Computed values

At the PBEsol on HSE06 geometries level, a Ta_{Hf}-C_{O} pair in monoclinic HfO2 (charge 0, spin 1/2, on the O site with 4 Hf at a mean 2.20 Å, about C1 symmetry, nucleus: O with 3 Hf at 2.14 to 2.24 Å and 1 Ta at 2.22 Å, 2.53 Å from the atom with the most spin) (remark: this charge is never the stable one) shows an isotropic ¹⁷O hyperfine coupling a of -21.7 MHz, an axial ¹⁷O hyperfine coupling b (A∥ = a + 2b) of -10.5 MHz, a quadrupole coupling eQVzz/h of ¹⁷O of -1.60 MHz and a net spin on the atom (in its Voronoi cell) of 0.068 electrons. At the DFT-r2SCAN level, H_i defect in amorphous In-Ga-Zn oxide, cation ratio In:Ga:Zn = 2:1:2 (sample #6 (161 atoms), Fermi level at the CBM, relative to ½H2) (remark: a learned potential made the glass; the activation energy is too high, to judge by measurements) shows a lowest formation energy plus long-range migration barrier (charge +1) of -0.06 eV.